Q: What does r2SCAN meta-GGA give for the W-Ni-Ga compound WNi₃Ga₂ (No. 123)?
A: The DOS within ~0.4 eV of EF is 0.631 states/eV per atom.